HgNa₂Se₂ (No. 139), under biaxial strain of -1.6% in the (001) plane
functional: GGA-PBEsol
elastic strain energy: 2.503 meV atom⁻¹
mean in-plane stress σ_∥ (positive = tensile): -0.897 GPa

lithium niobite (LiNbO₂), -3% [112̄0] uniaxial strain
functional: GGA-PBEsol
elastic strain energy: 11.53 meV atom⁻¹
applied uniaxial stress (σ > 0 for tension): -13.34 GPa

CuAl2-type Ta2Ni (I4/mcm), +2% biaxial strain in the (100) plane, other dimensions held
functional: SevenNet-l3i5 (machine-learned potential)
elastic strain energy: 16.28 meV atom⁻¹
mean in-plane stress σ_∥ (positive = tensile): 7.903 GPa

F₃Li₃MoO₃ (No. 146), under biaxial strain of -2% in the (0001) plane
functional: r²SCAN+SOC
elastic strain energy: 4.012 meV atom⁻¹
mean in-plane stress σ_∥ (positive = tensile): -3.276 GPa

chalcopyrite AgAlS₂, +2.4% biaxial strain parallel to (110), zero out-of-plane strain
functional: r²SCAN
elastic strain energy: 11.21 meV atom⁻¹
mean in-plane stress σ_∥ (positive = tensile): 3.420 GPa

Mg4ZnS2Se3 (Imm2), +1.5% biaxial strain in the (001) plane
functional: r²SCAN
elastic strain energy: 1.795 meV atom⁻¹
mean in-plane stress σ_∥ (positive = tensile): 0.782 GPa

MgHgO2 (R-3m), +2% uniaxial strain along [1-100], other dimensions held
functional: MACE-MPA-0 (machine-learned potential)
elastic strain energy: 2.199 meV atom⁻¹
applied uniaxial stress (σ > 0 for tension): 2.506 GPa

KTe (No. 55), under biaxial strain of -2.4% in the (001) plane
functional: PET-MAD-S 1.6 (machine-learned potential)
elastic strain energy: 4.722 meV atom⁻¹
mean in-plane stress σ_∥ (positive = tensile): -0.918 GPa